DFT results

| Compound | Space group | System | Theory | Remark | Result |
|---|---|---|---|---|---|
| cubic trimolybdenum silicide | #223 | Zn replacing Mo (Zn(Mo)), chemical potentials bounded by the elemental phases or spontaneous vacancy formation, competing compounds not considered | PBEsol on r²SCAN geometries | not checked against measurements | solution energy (Mo-rich, Zn from bulk Zn) 1.93 eV; solution energy (Si-rich, Zn from bulk Zn) 1.44 eV |
| tetragonal moly disilicide | #139 | Cr replacing Mo (Cr(Mo)), chemical potentials bounded by the elemental phases or spontaneous vacancy formation, competing compounds not considered | optB86b-vdW on r²SCAN geometries | not checked against measurements; may not be converged with the cell's size | solution energy (Mo-rich, Cr from bulk Cr) 0.62 eV; solution energy (Si-rich, Cr from bulk Cr) -0.76 eV |
| interstitial Ag in amorphous LaAlO3 | - | charge state -1, EF at midgap, averaged over the lowest-energy site of each cell | HSE06 on r²SCAN geometries | not checked against measurements; a learned potential made the glass | solution energy (against a free Ag atom) 1.25 eV |
| HfC | Fm-3m | interstitial Cl, most stable site, Cl taken from Cl2 gas | r²SCAN+rVV10 on rescaled r²SCAN geometries | not checked against measurements | solution energy (without zero-point energy) 4.08 eV; solution energy (with zero-point energy from r2SCAN) 4.13 eV |
| an extra Ru atom in amorphous Ge2As3Se5 | - | charge +4, Fermi level at mid-gap, mean over cells' lowest sites | PBEsol on r²SCAN geometries | not checked against measurements; a learned potential made the glass; charge or spin leaves the guest in some cells; the guest binds to a flaw of the glass in some cells | solution energy (against bulk Ru) 2.91 eV; solution energy (against a free Ru atom) -4.85 eV |
| cubic cobalt disilicide | #225 | Zn replacing Co (Zn(Co)), chemical potentials bounded by the elemental phases or spontaneous vacancy formation, competing compounds not considered | RPBE on r²SCAN geometries | not checked against measurements | solution energy (Co-rich, Zn from bulk Zn) 2.17 eV; solution energy (Si-rich, Zn from bulk Zn) 0.94 eV |
| orthorhombic zirconium disilicide | #63 | Cd in an interstitial position (Cd(i)) | optB86b-vdW on r²SCAN geometries | not checked against measurements; it pushes an atom of Si off its site | solution energy (against bulk Cd) 3.83 eV |
| TiSi | Pnma | Al on Ti's site, rich limits set by the pure elements or spontaneous vacancies, ignoring other compounds | r2SCAN meta-GGA | not checked against measurements | solution energy (Ti-rich, Al from bulk Al) 2.91 eV; solution energy (Si-rich, Al from bulk Al) 1.30 eV |
| Ta2N | P-31m | Ge on Ta's site, rich limits set by the pure elements or spontaneous vacancies, ignoring other compounds | r2SCAN meta-GGA | not checked against measurements | solution energy (Ta-rich, Ge from bulk Ge) 3.50 eV; solution energy (N-rich, Ge from bulk Ge) 1.96 eV |
| an extra Ru atom in amorphous TeO2 | - | charge 0, mean over cells' lowest sites | r2SCAN meta-GGA | not checked against measurements; a learned potential made the glass | solution energy (against bulk Ru) 1.26 eV; solution energy (against a free Ru atom) -5.01 eV |
| cubic ruthenium monoaluminide | #221 | vanadium replacing Ru, chemical potentials bounded by the elemental phases or spontaneous vacancy formation, competing compounds not considered | r2SCAN meta-GGA | not checked against measurements | solution energy (Ru-rich, V from bulk V) 0.62 eV; solution energy (Al-rich, V from bulk V) -0.80 eV |
| amorphous SiOₓ (x = 1.75) containing one interstitial Mg atom | - | charge state +2, EF at midgap, averaged over the lowest-energy site of each cell | r²SCAN+rVV10 on r²SCAN geometries | not checked against measurements; the glass is a bond-switching model | solution energy (against bulk Mg) 1.16 eV; solution energy (against a free Mg atom) -0.66 eV |